Simulation summary

Formula, System, Method, Remark, Result
α-PbO2-type TiO2 with 1 Te for Ti in 8 formula units, stress-free, LDA, the same calculation in r2SCAN+rVV10 missed its lab check; these methods wrongly put other TiO2 phases below rutile; the α-PbO2-type cell's phonons weren't tested, total energy with respect to the rutile phase -28.7 meV per formula unit
BF* → B* + F* on Rh(211), -, harmonic transition-state theory on optB88-vdW//rev-vdW-DF2, the same calculation in rev-vdW-DF2 missed its lab check on barriers, "log10 of the forward rate constant in s⁻¹ at 200 °C -4.4; log10 of the forward rate constant in s⁻¹ at 300 °C -1.4; log10 of the forward rate constant in s⁻¹ at 400 °C 0.7; log10(k_rev/s⁻¹) at 300 °C, per site at unit coverages 6.0"